DFT results

When Ag4 Au3 In5 (Cm) is calculated with DFT-PBEsol, the ΔH_f is -0.1 eV/atom.
We ran DFT-PBEsol on Mn4 Sc1 Ta1 (P-6m2) and found that its ΔH_f is -0.2 eV/atom.
We ran optB88-vdW on Au1 Cu5 Sn6 (P-3m1) (remark: doubtful: it includes the strain energy of another functional's geometry) and found that its ΔH_f is 0.0 eV/atom.
We ran PBE+D3(BJ) on C1 F3 O1 Rb1 (P2₁/c) (remark: doubtful: it includes the strain energy of another functional's geometry) and found that its ΔH_f is -2.0 eV/atom.
When ordered In₀.₅Al₀.₅O (R-3m) is calculated with SevenNet-l3i5 (machine-learned potential), the ΔH_f is -2.0 eV/atom.
When In1 Li1 O6 Si2 (Pmm2) is calculated with DFT-PBEsol, the ΔH_f is -2.3 eV/atom.
When As5 B6 N1 (P31m) is calculated with MACE-MPA-0+D3(BJ) (machine-learned potential), the ΔH_f is 0.0 eV/atom.
When ordered NiSi₀.₅Ge₀.₅ (P4/mmm) is calculated with DFT-PBE, the ΔH_f is -0.1 eV/atom.
We ran PET-OMat-S (machine-learned potential) on Ge1 Mg1 N4 Pb2 (Aem2) and found that its ΔH_f is 0.2 eV/atom.
When Cu2 Ga1 In1 O4 (P-3m1) is calculated with DFT-PBE, the ΔH_f is -1.2 eV/atom.
When B2 Co2 O7 Tl2 (P-31c) is calculated with PBE+U, the ΔH_f is -1.8 eV/atom.
We ran PBE+D3(BJ) on As1 O5 P1 (Cc) (remark: doubtful: it includes the strain energy of another functional's geometry) and found that its ΔH_f is -1.5 eV/atom.